Crystal, Method, Remark, Energy change on segregation from the lowest-energy site in bulk Ru (negative if energetically favourable) [eV]
Cl diffusion along the (11-22)[1-100] symmetric tilt grain boundary in hcp Ru, r2SCAN meta-GGA, this method missed its lab check, -0.90